Simulation summary

DFT (r2SCAN) predicts that MnPb2LiO6 (space group No. 146) has a states at Fermi level with spin-orbit coupling of 0.10 per eV per atom.
r2SCAN+U gives NiCuF5 (space group No. 2) a mean Bader basin volume (Cu) of 10.2 Å³, a mean Bader basin volume (Ni) of 7.1 Å³ and a mean Bader basin volume (F) of 13.0 Å³.
DFT (r2SCAN) gives Nb5Rh4Pd (space group P4/mmm) a plasma frequency of 6.33 eV, a rms Fermi velocity of 5.53 ×10⁵ m/s, a resistivity times mean free path of 7.15 ×10⁻¹⁶ Ω m², a lowest plasma frequency of 5.34 eV, a highest plasma frequency of 6.78 eV and a resistivity times mean free path along best axis of 6.28 ×10⁻¹⁶ Ω m².
DFT (r2SCAN) predicts that Au2PtCa8 (space group No. 12) has an absorption of a small sphere in water (400 to 700 nm) of 58 μm²/μm³ and an absorption of a small sphere in water (700 to 1350 nm) of 6.8 μm²/μm³.